First-principles data

Ga on As's site in zinc-blende GaAs (space group F-43m) (in its lowest form at each charge) was studied in HSE06 hybrid DFT (remark: the spin is unsure), where its lowest eigenvalue of the elastic dipole tensor in charge state 0 (positive for lattice expansion) equals -1.1 eV, its intermediate principal elastic dipole component, charge 0 (sign convention: positive = expansive) equals 6.7 eV and its maximum eigenvalue of the elastic dipole tensor P$_{ij}$ for q = 0 (positive = expansive) equals 6.7 eV.
Within r2SCAN meta-GGA, Te on Si's site next to Te on Si's site in diamond cubic Si (space group Fd-3m) (in its lowest form at each charge) is found to have a lowest eigenvalue of the elastic dipole tensor in charge state 0 (positive for lattice expansion) of 13.8 eV, an intermediate principal elastic dipole component, charge 0 (sign convention: positive = expansive) of 13.8 eV and a maximum eigenvalue of the elastic dipole tensor P$_{ij}$ for q = 0 (positive = expansive) of 14.1 eV.
The complex formed by O-site S and a H interstitial defect in low quartz (silica) (lowest formation energy configuration for each q) was studied in r2SCAN meta-GGA (remark: not checked against measurements), where its lowest eigenvalue of the elastic dipole tensor in charge state +1, with the Fermi level at the VBM (positive for lattice expansion) equals 1.4 eV, its intermediate principal value of the elastic dipole tensor (positive = expansive) for charge state +1, Fermi level at the VBM equals 2.6 eV and its largest principal value of the elastic dipole tensor in charge state +1 with the Fermi level at the VBM (positive for lattice expansion) equals 9.1 eV.
Within r2SCAN meta-GGA, the complex formed by Mg-site Al and O-site N in rock salt magnesium oxide (lowest formation energy configuration for each q) (remark: not checked against measurements) is found to have a lowest eigenvalue of the elastic dipole tensor in charge state 0 (positive for lattice expansion) of -1.4 eV, an intermediate principal elastic dipole component, charge 0 (sign convention: positive = expansive) of -0.8 eV and a maximum eigenvalue of the elastic dipole tensor P$_{ij}$ for q = 0 (positive = expansive) of -0.8 eV.
A vanadium interstitial defect in zinc blende Si$_{0.5}$Ge$_{0.5}$ (space group No. 216) (alloy with ordered site occupancies, in the most stable geometry found along its diffusion pathway) was studied in DFT (PBEsol) (remark: not checked against measurements), where its lowest eigenvalue of the elastic dipole tensor in charge state 0 (positive for lattice expansion) equals 0.5 eV, its intermediate principal elastic dipole component, charge 0 (sign convention: positive = expansive) equals 0.5 eV and its maximum eigenvalue of the elastic dipole tensor P$_{ij}$ for q = 0 (positive = expansive) equals 1.7 eV.
The complex formed by Al-site Ge and Al-site Mg in w-aluminum nitride (lowest formation energy configuration for each q) was studied in HSE06 hybrid DFT (remark: not checked against measurements), where its lowest eigenvalue of the elastic dipole tensor in charge state 0 (positive for lattice expansion) equals 6.1 eV, its intermediate principal elastic dipole component, charge 0 (sign convention: positive = expansive) equals 6.7 eV and its maximum eigenvalue of the elastic dipole tensor P$_{ij}$ for q = 0 (positive = expansive) equals 7.4 eV.
Within HSE06 hybrid DFT, Ge on La's site next to interstitial O in hexagonal La2O3 (space group P-3m1) (in its lowest form at each charge) (remark: the pair may not be bound; not checked against measurements) is found to have a lowest eigenvalue of the elastic dipole tensor in charge state +1, with the Fermi level at the VBM (positive for lattice expansion) of -10.4 eV, an intermediate principal value of the elastic dipole tensor (positive = expansive) for charge state +1, Fermi level at the VBM of -4.2 eV and a largest principal value of the elastic dipole tensor in charge state +1 with the Fermi level at the VBM (positive for lattice expansion) of 6.2 eV.
Within HSE06 hybrid DFT, Mg on Ga's site next to O on P's site in zinc-blende GaP (space group F-43m) (in its lowest form at each charge) (remark: not checked against measurements) is found to have a lowest eigenvalue of the elastic dipole tensor in charge state 0 (positive for lattice expansion) of -8.0 eV, an intermediate principal elastic dipole component, charge 0 (sign convention: positive = expansive) of -8.0 eV and a maximum eigenvalue of the elastic dipole tensor P$_{ij}$ for q = 0 (positive = expansive) of -6.2 eV.
Within r2SCAN meta-GGA, the complex formed by O-site Cl and an O vacancy defect in argutite (germanium dioxide) (in the lowest-energy configuration along its migration path) (remark: not checked against measurements) is found to have a lowest eigenvalue of the elastic dipole tensor in charge state +1, with the Fermi level at the VBM (positive for lattice expansion) of -2.0 eV, an intermediate principal value of the elastic dipole tensor (positive = expansive) for charge state +1, Fermi level at the VBM of 13.3 eV and a largest principal value of the elastic dipole tensor in charge state +1 with the Fermi level at the VBM (positive for lattice expansion) of 20.4 eV.
Within DD-r²SCAN, Si-site Sc in 3C-silicon carbide (space group No. 216) (lowest formation energy configuration for each q) (remark: the spin is unsure; not checked against measurements) is found to have a lowest eigenvalue of the elastic dipole tensor in charge state +1, with the Fermi level at the VBM (positive for lattice expansion) of 13.1 eV, an intermediate principal value of the elastic dipole tensor (positive = expansive) for charge state +1, Fermi level at the VBM of 13.3 eV and a largest principal value of the elastic dipole tensor in charge state +1 with the Fermi level at the VBM (positive for lattice expansion) of 14.1 eV.
A vacancy of Sb next to interstitial H in zinc-blende GaSb (space group F-43m) (in its lowest form at each charge) was studied in r2SCAN meta-GGA (remark: not checked against measurements), where its lowest eigenvalue of the elastic dipole tensor in charge state 0 (positive for lattice expansion) equals -14.4 eV, its intermediate principal elastic dipole component, charge 0 (sign convention: positive = expansive) equals -3.7 eV and its maximum eigenvalue of the elastic dipole tensor P$_{ij}$ for q = 0 (positive = expansive) equals 1.0 eV.
The complex formed by N-site C and an O vacancy defect in Si$_2$N$_2$O (disilicon dinitride oxide) (space group No. 36) (lowest formation energy configuration for each q) was studied in r2SCAN meta-GGA (remark: not checked against measurements), where its lowest eigenvalue of the elastic dipole tensor in charge state +1, with the Fermi level at the VBM (positive for lattice expansion) equals -1.1 eV, its intermediate principal value of the elastic dipole tensor (positive = expansive) for charge state +1, Fermi level at the VBM equals 9.9 eV and its largest principal value of the elastic dipole tensor in charge state +1 with the Fermi level at the VBM (positive for lattice expansion) equals 11.9 eV.